Simulation summary

| crystal | case | method | remark | energy of the transition state with respect to the separated reactants (free molecule and glass) [eV] | E$_{TS}$ − E(lowest state of the molecule beside the bond) [eV] |
|---|---|---|---|---|---|
| vitreous SiO$_2$ | reaction Si-O + HF → Si-F + H-O of one molecule with one Si-O bond, at one Si–O–Si linkage of 157°, 1.65 Å breaking bond selected for a low-energy final state, target Si bonded to 4 O, leaving O to 2 Si | PBE0-D3(BJ) on r2SCAN+rVV10 geometries | barely checked against measurements; a learned potential made the glass; probably about 0.2 eV too low, to judge by coupled cluster on molecules | 0.74 | 0.87 |